DFT results

| Formula | Space group | System | Method | Remark | Core-level O 1s binding-energy shift (relative to the same site in the perfect crystal) [eV] | Core-level O 1s binding-energy shift (relative to the mean over O's sites in the perfect crystal) [eV] |
|---|---|---|---|---|---|---|
| IGZO | P2/m | V_Zn-Sn_Ga associate, Ga and Zn ordered in rows, charge -1, atom: O with 2 Ga at 1.83 to 1.84 Å and 1 Zn at 2.12 Å, 2.1 Å from the defect | PBEsol ΔSCF on r2SCAN geometries | such values missed their lab check | -1.08 | -0.82 |